Computed values

formula; symmetry; system; functional; E_vac − E_F [eV]
Mg2Pd5Te; Pbam; (110) surface; DFT-r2SCAN; 4.36
Co₂RuSn (221) surface; Fm-3m; -; DFT-r2SCAN; 4.78
ZrNi₂Si₂ (112) surface; I4/mmm; NM calculation; DFT-r2SCAN; 4.65
L10 PdCd (110) surface; -; -; DFT-r2SCAN; 4.19
Sc₃Sn₇ (151) surface; Cmmm; -; DFT-r2SCAN; 4.09
NdMn₄Si₂ (130) surface; Cmmm; -; DFT-r2SCAN; 3.62
PaZr₂ (061) surface; Cmcm; -; r2SCAN+rVV10; 3.99
YPdSi (021) surface; Pmmn; -; DFT-r2SCAN; 3.08
Ag2Au2In; C2/c; (112) surface; DFT-r2SCAN; 4.58
La3MgN; Pm-3m; (211) surface; DFT-PBEsol; 2.59
PdAu₆ (10-17) surface; R-3m; -; DFT-PBEsol; 5.28
PtTe (0001) surface; R-3m; -; r2SCAN+rVV10; 4.77